formula; space group; method; result
rhombohedral Pa₄CmO₁₀; R3̄m, No. 166; r2SCAN; "shortest Pa–O distance 2.18 Å; Cm–O nearest-neighbor distance 2.42 Å"
orthorhombic K-Ba-Pb-Bi compound K₂BaPbBi₂; Pmc2₁, No. 26; r2SCAN+rVV10; "shortest Pb–Bi distance 3.10 Å; shortest Ba–Bi distance 3.47 Å; shortest K–Bi distance 3.51 Å"
orthorhombic cesium platinum osmium oxide CsPtOsO₆; Imma, No. 74; r2SCAN; "shortest Os–O distance 1.87 Å; shortest Pt–O distance 1.96 Å; shortest Cs–O distance 3.03 Å"
tetragonal cesium calcium fluoride Cs₄Ca₃F₁₀; I4/mmm, No. 139; r2SCAN; "shortest Ca–F distance 2.24 Å; shortest Cs–F distance 2.97 Å"
NaTl3(SeO4)2; P-3m1; r2SCAN; "shortest Se–O distance 1.63 Å; shortest Na–O distance 2.43 Å; shortest Tl–O distance 2.62 Å"
orthorhombic CsSeCN; Pnma, No. 62; r2SCAN+rVV10; "shortest C–N distance 1.18 Å; shortest C–Se distance 1.79 Å; shortest Cs–N distance 3.16 Å"
hexagonal aluminum tantalum sulfide AlTa₄S₈; P6₃/mmc, No. 194; r2SCAN; "shortest Al–S distance 2.42 Å; shortest Ta–S distance 2.44 Å"
orthorhombic Ca-Ni-Ga compound Ca₂Ni₂Ga; Immm, No. 71; r2SCAN; "shortest Ni–Ga distance 2.40 Å; shortest Ca–Ni distance 2.99 Å"
rhombohedral potassium sodium calcium bromide KNaCa₂Br₆; R3, No. 146; r2SCAN+rVV10; "shortest Ca–Br distance 2.85 Å; shortest Na–Br distance 2.97 Å; shortest K–Br distance 3.15 Å"
Ba3P2; P-3m1; r2SCAN+rVV10; shortest Ba–P distance 3.20 Å
tetragonal V-Rh-Ir compound VRhIr₆; P4/mmm, No. 123; r2SCAN; "shortest Ir–Ir distance 2.68 Å; shortest V–Ir distance 2.68 Å; shortest Rh–Ir distance 2.70 Å"
tetragonal nickel iron germanide Ni₂FeGe; P4/mmm, No. 123; r2SCAN; "shortest Fe–Ge distance 2.53 Å; shortest Ni–Ni distance 2.53 Å"
orthorhombic bismuth plutonium oxide Bi₂PuO₆; Immm, No. 71; r2SCAN; "shortest Pu–O distance 2.21 Å; shortest Bi–O distance 2.36 Å"
orthorhombic Ca-Ni-Zn compound Ca₃Ni₂Zn₃; Pnma, No. 62; r2SCAN; "shortest Ni–Zn distance 2.44 Å; shortest Ca–Zn distance 2.88 Å; shortest Ca–Ni distance 2.93 Å"
triclinic Co₂P₃O₁₀; P1̄, No. 2; r2SCAN+U; "shortest P–O distance 1.48 Å; shortest Co–O distance 1.83 Å"
rhombohedral Ac₂SI₂; R3̄m, No. 166; r2SCAN+rVV10; "shortest Ac–S distance 3.01 Å; shortest Ac–I distance 3.37 Å"
rhombohedral Zr₄P₃S; R3̄m, No. 166; r2SCAN; "shortest Zr–P distance 2.56 Å; shortest Zr–S distance 2.75 Å"
orthorhombic cesium bismuth fluoride CsBiF₄; Cmcm, No. 63; r2SCAN; "shortest Bi–F distance 2.17 Å; shortest Cs–F distance 3.03 Å"
cubic Sr₄SiP₄; P4̄3n, No. 218; r2SCAN+rVV10; "shortest Si–P distance 2.27 Å; shortest Sr–P distance 3.09 Å"
monoclinic lithium copper neptunium selenide Li₃CuNp₂Se₆; C2/m, No. 12; r2SCAN; "shortest Cu–Se distance 2.78 Å; shortest Li–Se distance 2.80 Å; shortest Np–Se distance 2.82 Å"
tetragonal Fe-Pd-Cu compound FePd₃Cu₂; P4/mmm, No. 123; r2SCAN; "shortest Pd–Cu distance 2.58 Å; shortest Fe–Pd distance 2.60 Å"
K2Np3O8(SeO3)2; P-1; r2SCAN; "shortest Se–O distance 1.70 Å; shortest Np–O distance 1.78 Å; shortest K–O distance 2.75 Å"
orthorhombic thallium neptunium fluoride TlNpF₅; Immm, No. 71; r2SCAN+U; "shortest Np–F distance 2.12 Å; shortest Tl–F distance 2.71 Å"
triclinic Ag₅Br₅Cl₂; P1̄, No. 2; r2SCAN+rVV10; "shortest Ag–Cl distance 2.55 Å; shortest Ag–Br distance 2.58 Å"